Computed values

gas-phase reaction Hf(iPr)(NMe2)3 → HfH(NMe2)3 + propene
functional: ωB97M-V//PBE0-D3(BJ)
remark: not checked against measurements
single-step barrier height in enthalpy at 298 K: 135.6 kJ mol⁻¹
one-step free-energy barrier, ΔG‡, at T = 298 K and p = 1 bar: 140 kJ mol⁻¹
one-step free-energy barrier, ΔG‡, at T = 500 K and p = 1 bar: 142 kJ mol⁻¹
one-step free-energy barrier, ΔG‡, at T = 700 K and p = 1 bar: 145 kJ mol⁻¹

gas-phase reaction Mo(N(CH3)2)4 + SiH3NHSiH3 → Mo(N(SiH3)2)(N(CH3)2)3 + HN(CH3)2, second reactant: a molecular model of an imide bridge; surface modeled: silicon nitride
functional: r2SCAN-D4//ωB97X-D3(BJ)
remark: not checked against measurements
singlet TS enthalpy relative to isolated reactants (T = 298 K): 33.4 kJ mol⁻¹

gas-phase reaction Zn(N(CH3)2)(C2H5) → ZnH(C2H5) + CH3NCH2
functional: ωB97M(2)//PBE0-D3(BJ)
remark: the same calculation in ωB97M-V missed its lab check on main-group barriers
activation enthalpy of an individual reaction step at 298 K: 175.6 kJ mol⁻¹

gas-phase abstraction Co(tmeda)Cl2 + CH3 → Co(tmeda)Cl + CH3Cl, tmeda: tetramethylethylenediamine
functional: PBE0-D3(BJ)//ωB97X-D3(BJ)
remark: the same calculation in ωB97M-V missed its lab check on activation energies
enthalpy of activation at 298 K (triplet pathway, from separated reactants): 88.7 kJ mol⁻¹

gas-phase reaction GaMe2(OiPr) + H2O → GaMe(OH)(OiPr) + CH4
functional: CCSD(T)//PBE0-D3(BJ)
remark: not checked against measurements; the barrier from the reactants' complex may be much higher
one-step activation enthalpy at 298 K relative to the separated reactants: 67.1 kJ mol⁻¹

gas-phase addition pathway from VOCl3 + HCl to V(OH)Cl4
functional: PBE0-D3(BJ)//ωB97X-D3(BJ)
remark: not checked against measurements
singlet TS enthalpy relative to isolated reactants (T = 298 K): 97.1 kJ mol⁻¹

the gas-phase protolysis Rh(acac)3 + HI → Rh(acac)2I + Hacac, Hacac: acetylacetone (enol), acac: acetylacetonate
functional: r2SCAN-D4//ωB97X-D3(BJ)
remark: the same calculation in ωB97M-V missed its lab check on activation energies
singlet TS enthalpy relative to isolated reactants (T = 298 K): 70.3 kJ mol⁻¹

vapor-phase exchange reaction of WOCl4 with SiH3N(CH3)2 yielding WO(N(CH3)2)Cl3 + SiH3Cl
functional: ωB97M-V//ωB97X-D3(BJ)
remark: not checked against measurements
singlet TS enthalpy relative to isolated reactants (T = 298 K): 12.4 kJ mol⁻¹

gas-phase reaction Si(CH3)3(OC(CF3)(CHC(CF3)(O))) → Hhfac + Si(CH2)(CH3)2, Hhfac: hexafluoroacetylacetone (enol)
functional: RPBE//ωB97M-V
remark: the same calculation in ωB97M-V missed its lab check on main-group barriers
activation enthalpy of an individual reaction step at 298 K: 248.4 kJ mol⁻¹

gas-phase reaction Ti(NiPr2)4 → Ti(NHiPr)(NiPr2)3 + propene
functional: ωB97M-V//PBE0-D3(BJ)
remark: not checked against measurements
single-step barrier height in enthalpy at 298 K: 285.9 kJ mol⁻¹
one-step free-energy barrier, ΔG‡, at T = 298 K and p = 1 bar: 283 kJ mol⁻¹
one-step free-energy barrier, ΔG‡, at T = 500 K and p = 1 bar: 282 kJ mol⁻¹
one-step free-energy barrier, ΔG‡, at T = 700 K and p = 1 bar: 280 kJ mol⁻¹

the gas-phase reaction VO(OiPr)3 + HF → VOF(OiPr)2 + iPrOH
functional: CCSD(T)//PBE0-D3(BJ)
remark: not checked against measurements; the barrier from the reactants' complex may be much higher
one-step activation enthalpy at 298 K relative to the separated reactants: 17.3 kJ mol⁻¹

the gas-phase reaction Ni(CH2CHCH2)Cp → Ni + cyclo[CH(CH2CHCH2)CHCHCHCH]
functional: PBE0-D3(BJ)
remark: the same calculation in ωB97M-V missed its lab check on main-group barriers; the saddle lies below the separated products; the products need a change of spin
activation enthalpy of an individual reaction step at 298 K: 184.4 kJ mol⁻¹
entropy of activation at 298 K and 1 bar for a single step: -13 J/(mol K)

gas-phase reaction B(nBu)Cl2 → BHCl2 + C4H8, C4H8: 1-butene
functional: CCSD(T)//PBE0-D3(BJ)
remark: the same calculation in ωB97M-V missed its lab check
single-step barrier height in enthalpy at 298 K: 158.1 kJ mol⁻¹

the gas-phase reaction TiCp2Me2 + NH3 → TiCpMe2(NH2) + CpH
functional: r2SCAN-D4//PBE0-D3(BJ)
remark: not checked against measurements; the barrier from the reactants' complex may be much higher
one-step activation enthalpy at 298 K relative to the separated reactants: 117.9 kJ mol⁻¹

the gas-phase reaction Ru(EtCp)Et(CO)2 + H2 → Ru(EtCp)H(CO)2 + C2H6
functional: ωB97M(2)//PBE0-D3(BJ)
remark: not checked against measurements; oxidative addition wasn't searched
one-step activation enthalpy at 298 K relative to the separated reactants: 206.5 kJ mol⁻¹

formation of WCl4 and CO2 from WOCl4 and CO by gas-phase O-atom transfer
functional: PBE0-D3(BJ)//ωB97X-D3(BJ)
remark: the same calculation in ωB97M-V missed its lab check on activation energies; part of the path wasn't followed, so the barrier may be higher; a far lower saddle may exist; strong spin-orbit coupling is left out
singlet TS enthalpy relative to isolated reactants (T = 298 K): 128.8 kJ mol⁻¹

gas-phase reaction ZnH(CF3) → Zn + CHF3
functional: ωB97M-V//PBE0-D3(BJ)
remark: not checked against measurements; the program warned about an electronic state
single-step barrier height in enthalpy at 298 K: 319.5 kJ mol⁻¹
one-step free-energy barrier, ΔG‡, at T = 298 K and p = 1 bar: 311 kJ mol⁻¹
one-step free-energy barrier, ΔG‡, at T = 500 K and p = 1 bar: 307 kJ mol⁻¹
one-step free-energy barrier, ΔG‡, at T = 700 K and p = 1 bar: 304 kJ mol⁻¹

the gas-phase reaction CH3CHNH → CH3CN + H2
functional: optB88-vdW//PBE0-D3(BJ)
remark: the same calculation in ωB97M-V missed its lab check on main-group barriers
activation enthalpy of an individual reaction step at 298 K: 358.6 kJ mol⁻¹

gas-phase reaction SnH3Br → SnH2 + HBr
functional: CCSD(T)//PBE0-D3(BJ)
remark: not checked against measurements
single-step barrier height in enthalpy at 298 K: 188.7 kJ mol⁻¹

formation of CoO(CO)3 and N2 from Co(CO)3 and N2O by gas-phase O-atom transfer
functional: PBE0-D3(BJ)//ωB97X-D3(BJ)
remark: the same calculation in ωB97M-V missed its lab check on activation energies; a lower saddle may exist
activation enthalpy ΔH‡ at 298 K (quartet pathway, relative to isolated reactants): 130.2 kJ mol⁻¹

gas-phase reaction SiHCl3 + HN(CH3)2 → SiHCl2N(CH3)2 + HCl
functional: ωB97M-V//ωB97X-D3(BJ)
remark: this method missed its lab check on activation energies; the saddle lies below the separated products
singlet TS enthalpy relative to isolated reactants (T = 298 K): 13.4 kJ mol⁻¹

gas-phase reaction Ti(OtBu)4 + H2O → Ti(OH)(OtBu)3 + tBuOH
functional: PBE0-D3(BJ)
remark: not checked against measurements; the barrier from the reactants' complex may be much higher
one-step activation enthalpy at 298 K relative to the separated reactants: 21.8 kJ mol⁻¹
entropy change from separated reactants to the transition state of one step (298 K, 1 bar): -177 J/(mol K)

gas-phase reaction CH3C(CH3)C(CH3)CH3 → dmbd + H2, dmbd: 2,3-dimethylbutadiene
functional: ωB97M-V//PBE0-D3(BJ) in PySCF
remark: this method missed its lab check on main-group barriers
activation enthalpy of an individual reaction step at 298 K: 262.4 kJ mol⁻¹

gas-phase reaction Hdmap → CH3CHCHN(CH3)CH3 + H2O, Hdmap: 1-dimethylamino-2-propanol
functional: ωB97M-V//PBE0-D3(BJ)
remark: this method missed its lab check on main-group barriers
activation enthalpy of an individual reaction step at 298 K: 277.5 kJ mol⁻¹

gas-phase reaction GeH3(OtBu) → GeH2 + tBuOH
functional: ωB97M-V//PBE0-D3(BJ)
remark: not checked against measurements
single-step barrier height in enthalpy at 298 K: 231.6 kJ mol⁻¹
one-step free-energy barrier, ΔG‡, at T = 298 K and p = 1 bar: 231 kJ mol⁻¹
one-step free-energy barrier, ΔG‡, at T = 500 K and p = 1 bar: 231 kJ mol⁻¹
one-step free-energy barrier, ΔG‡, at T = 700 K and p = 1 bar: 230 kJ mol⁻¹

gas-phase reaction SiBr3CH3 → SiBr2CH2 + HBr
functional: RPBE//PBE0-D3(BJ)
remark: the same calculation in ωB97M-V missed its lab check on main-group barriers; the saddle lies below the separated products
activation enthalpy of an individual reaction step at 298 K: 278.8 kJ mol⁻¹

gas-phase reaction Al(NEtMe)3 + H2S → Al(NEtMe)2(SH) + HNEtMe
functional: ωB97M-V//PBE0-D3(BJ)
remark: not checked against measurements; the reactants first form a complex; the barrier from the reactants' complex may be much higher
one-step activation enthalpy at 298 K relative to the separated reactants: -12.8 kJ mol⁻¹
Gibbs free energy of activation at 298 K and 1 bar (one step, relative to separated reactants): 34 kJ mol⁻¹
Gibbs free energy of activation at 500 K and 1 bar (one step, relative to separated reactants): 68 kJ mol⁻¹
Gibbs free energy of activation at 700 K and 1 bar (one step, relative to separated reactants): 101 kJ mol⁻¹

the gas-phase protolysis TiI4 + HN(CH3)2 → Ti(N(CH3)2)I3 + HI
functional: ωB97M-V//ωB97X-D3(BJ)
remark: this method missed its lab check on activation energies
singlet TS enthalpy relative to isolated reactants (T = 298 K): 27.4 kJ mol⁻¹

the gas-phase protolysis TaF5 + (CH3)3CNH2 → Ta((CH3)3CNH)F4 + HF
functional: PW6B95-D3(BJ)//ωB97X-D3(BJ)
remark: the same calculation in ωB97M-V missed its lab check on activation energies; the saddle lies below the separated products
singlet TS enthalpy relative to isolated reactants (T = 298 K): 35.9 kJ mol⁻¹

gas-phase ligand exchange SiH3N(CH3)2 + Zn(C2H5)2 → SiH3CH2CH3 + Zn(N(CH3)2)(C2H5)
functional: PBE0-D3(BJ)//ωB97X-D3(BJ)
remark: not checked against measurements
singlet TS enthalpy relative to isolated reactants (T = 298 K): 58.2 kJ mol⁻¹

gas-phase reaction Al(CH3CH(CH2)CH3)Br2 → Al(CH3)Br2 + CH3CHCH2
functional: PBE0-D3(BJ)
remark: the same calculation in ωB97M-V missed its lab check on main-group barriers
activation enthalpy of an individual reaction step at 298 K: 143.4 kJ mol⁻¹
entropy of activation at 298 K and 1 bar for a single step: -13 J/(mol K)

the gas-phase reaction Hf(OMe)3(OiPr) → HfH(OMe)3 + Me2CO
functional: PBE0-D3(BJ)
remark: not checked against measurements; the saddle lies below the separated products
single-step barrier height in enthalpy at 298 K: 183.9 kJ mol⁻¹
ΔS‡ (298 K, 1 bar), one step: -13 J/(mol K)